When an unsupported (201) nanosheet comprising 8 cationic layers of antipolar Pbca-HfO2 (3 adsorbed H2O per face per 74 Å² surface unit cell, indices based on a 10.0 × 5.2 × 5.0 Å unit cell) is calculated with PBEsol on r2SCAN+rVV10 geometries (remark: not checked against measurements; sensitive to the arrangement of H), the magnitude of the vacuum-level step across the film is 0.37 eV.

We ran r2SCAN-D4/SMD//B3LYP-D4 with no outer waters on the aqueous conversion of [PbBr(H2O)4]⁺ (roughly square pyramidal, singlet) to [PbBr(H2O)2]⁺ (trigonal pyramidal, singlet) (balanced by liquid water) (remark: not checked against measurements) and found that its Gibbs energy change under standard-state conditions at 25 °C is -1.9 kJ mol⁻¹.

We ran rev-vdW-DF2 on the reaction HfCp(NH)Cl2* → HfCpNCl2* + H* on Hf/N-terminated HfN(100) (remark: the barrier may be too low, as DFT didn't follow the whole path) and found that its breaking N-H bond distance at the TS is 1.37 Å, its ν_imag of the transition state (magnitude, slab frozen) is 1301 cm^-1, its net Bader charge of the adsorbate at the transition state is -1.51 e and its ZPE difference between transition state and initial state is -0.11 eV.

When a free-standing (100) film of 6 cation layers cut from β (C2/m) Ga2O3 (indexed on a 12.2 × 3.0 × 5.8 Å cell, 2×1 cell, bare, doped with 1 Si for Ga and 1 N for O per 35 Å² cell, dopants in the second cation layer) is calculated with one-shot HSE06 on r2SCAN+rVV10 orbitals and geometries (remark: the same calculation in r2SCAN+rVV10 missed its lab check), the energy of segregation from the middle of the slab (negative if exothermic) is -0.139 eV per Si.

We ran DFT-r2SCAN on a Ga atom (bonded to 4 O; 3.09 Å from the defect) at interstitial H (charge -1; as a hydroxyl; nearest metals Zn at 2.4 Å, Zn at 2.4 Å, In at 2.6 Å, In at 2.7 Å and Ga at 3.1 Å) in amorphous In-Ga-Zn-O (In:Ga:Zn = 5:1:6) (remark: such values missed their lab check; a learned potential made the glass; it may ionize in a larger cell; metals trap two of the electrons, and in HSE06 such forms are almost never as stable as charge +1) and found that its nuclear quadrupole coupling constant C_Q of ⁷¹Ga is 20.8 MHz and its EFG asymmetry parameter η is 0.50.

We ran CCSD(T)//ωB97X-D3(BJ) on the protolytic ligand substitution of Al(C2H5)3(g) with CH3C(O)OH(g) that produces Al(CH3C(O)O)(C2H5)2(g) and releases C2H6(g) and found that its reaction enthalpy ΔHr (298 K) is -235.0 kJ mol⁻¹.

When the gas-phase proton-transfer reaction ZrH2Cl2 + H2 → ZrH3Cl + HCl is calculated with ωB97X-D3(BJ), the length of the first reactant's zirconium–chlorine bond undergoing reaction is 2.32 Å, the BO_Mayer(Zr–Cl) of the reacting bond in reactant 1 is 1.11, the Hirshfeld charge q_Zr in reactant 1 is 0.67 e, the H-H bond length (reacting bond, second reactant) is 0.76 Å and the H-H Mayer bond order (reacting bond, second reactant) is 1.00.

When a defect pair of a gallium-on-arsenic antisite and a lithium interstitial in cubic GaAs (charge -1, C3v symmetry, local vibrational mode: the 3rd highest of 3, mostly of atoms other than the defect's Li) is calculated with RPBE at r2SCAN's lattice (remark: may lie within the host's longitudinal optical band), the harmonic wavenumber for a supercell of 64 lattice sites with single-k-point sampling is 300 cm^-1.

We ran r2SCAN ΔSCF on HSE06 geometries on a Hf atom (bonded to 7 O at 2.02 to 2.55 Å; 1.9 Å into the amorphous HfO2 from the SiO2/HfO2 interface nearest the channel's upper face) in a stack of HfO2/nitrided SiO2/Si(001) (remark: atoms' shifts narrowly missed their lab check; one small model of the interface; a final state kept from drawing electrons into an empty level; the frozen core made Hf's shifts 21% too large in test molecules) and found that its Hf 4f XPS peak shift towards higher binding energy from the average position inside the amorphous HfO2 is 0.38 eV.

When an O atom (bonded to 2 In and 2 Zn; 2.78 Å from the defect) at interstitial H (charge +1; as a hydroxyl; nearest metals Zn at 2.5 Å, In at 2.6 Å, Zn at 2.6 Å, Zn at 2.6 Å and In at 3.0 Å) in amorphous In-Zn-O with In:Zn = 1:2 is calculated with HSE06 on r2SCAN geometries (remark: such values missed their lab check; a learned potential made the glass; includes a lasting rearrangement of the glass), the ¹⁷O quadrupolar coupling constant C_Q is -2.54 MHz.

When the reaction OH(surface) + HBr(g) → Br(surface) + H2O(g) on hydroxylated bixbyite Y2O3(111) with a bridging OH coverage of 3.1 per nm², in which 0.5 OH per nm² have been replaced by Br (in-plane supercell area: 1.94 nm2) is calculated with RPBE//r2SCAN+rVV10 (remark: not checked against measurements), the mean ΔE_rxn from zero up to this coverage is -1.01 eV.

When In-doped m-ZrO2 (P21/c), 6.25 cat% In, with 1.56% compensating O vacancies (polar-phase (001) in-plane lattice, ε∥ = -2%, this phase in its lowest-energy epitaxial orientation, single quasirandom Zr30In2O63 supercell) is calculated with HSE06 on r2SCAN+rVV10 geometries (remark: not checked against measurements), the ΔE relative to the polar Pca2_1 film is -47.9 meV per formula unit.